DFT (LDA) predicts that a (11-20)-oriented WC-type niobium nitride surface (8.8 Å thick) has an electron work function of 4.33 eV. Measurements on NbN (phase not stated) find a work function of 3.92 eV. DFT-r2SCAN predicts that a (110) film of AgSc (about 7 Å thick) has an electron work function of 3.60 eV. revPBE gives a slab model of the (001) surface of iron monosilicide (around 9 Å in thickness) (remark: doubtful) an electron work function of 4.44 eV. DFT-PBE predicts that an isolated sheet of Ta<sub>2</sub>PdS<sub>3</sub>Te<sub>3</sub> (remark: doubtful) has an electron work function of 5.02 eV. DFT-PBE gives a (11-20)-oriented Sn<sub>2</sub>SiC surface (No. 160) (7.7 Å thick) an electron work function of 4.28 eV. DFT-HSE06 predicts that a (11-20)-oriented GaInN<sub>2</sub> surface (No. 166) (4.7 Å thick) (remark: doubtful) has an electron work function of 4.66 eV. DFT (LDA) gives an isolated sheet of GeBi<sub>2</sub>Se<sub>4</sub> (No. 160) (2-layer) (remark: doubtful: the k-mesh, or the interpolation on it, may be too coarse) an electron work function of 4.67 eV. DFT-PBE predicts that the (100) surface of Ba4BiSb (I4mm) (5.3 Å film) has an electron work function of 2.02 eV. DFT-PBE predicts that a (0001)-oriented Mo<sub>3</sub>W surface (No. 166) (3.7 Å thick) has an electron work function of 4.09 eV. MS2 predicts that a (11-20)-oriented BiSnCu<sub>2</sub> surface (No. 187) (4.2 Å thick) has an electron work function of 4.53 eV. DFT-r2SCAN gives a (010)-oriented Ta<sub>3</sub>CN<sub>2</sub> surface (No. 8) (7.4 Å thick) an electron work function of 4.55 eV. DFT (LDA) gives Ge substituting for Ga (next to 1 Ga, 1 S and 2 Te) in a sheet of Ga4Te2SeS (6.25% Ge) an electron work function of 4.09 eV. WC predicts that a (010)-oriented titanium monosilicide surface (No. 65) (8.3 Å thick) has an electron work function of 3.60 eV. DFT (LDA) gives the (11-20) surface of AgCrS2 (R3m) (5.2 Å film) an electron work function of 5.09 eV. DFT-r2SCAN gives a (001)-oriented Pd<sub>4</sub>Se surface (No. 114) (8.5 Å thick) an electron work function of 4.76 eV. DFT-PBE gives a slab model of the (100) surface of tricopper silicide (approximately 7 Å thick, with Au on the outermost Cu sites) an electron work function of 5.08 eV. DFT-PBE predicts that a (001)-oriented Mo<sub>4</sub>Nb<sub>3</sub> surface (No. 12) (21.3 Å thick) has an electron work function of 3.64 eV. PBE+D3(BJ) gives an isolated sheet of Sc<sub>2</sub>SeTe<sub>2</sub> (No. 166) (2-layer) an electron work function of 5.09 eV. DFT (LDA) predicts that a (110)-oriented nickel diarsenide surface (No. 225) (8.3 Å thick) has an electron work function of 4.91 eV. DFT-PBEsol gives the (100) surface of PtNiSi2 (Pmn21) (5.2 Å film) an electron work function of 4.60 eV. DFT (LDA) predicts that the (11-20) surface of Mg2Sn2As3 (R3m) (6.1 Å film) has an electron work function of 4.51 eV. DFT-r2SCAN gives a (010)-oriented InCa<sub>2</sub> surface (No. 62) (8.0 Å thick) an electron work function of 3.26 eV. DFT-PBE gives a (100)-oriented MoWVSi<sub>6</sub> surface (No. 42) (6.8 Å thick) an electron work function of 4.21 eV. DFT-PBE predicts that a slab model of the (001) surface of copper (around 11 Å in thickness) has an electron work function of 4.48 eV.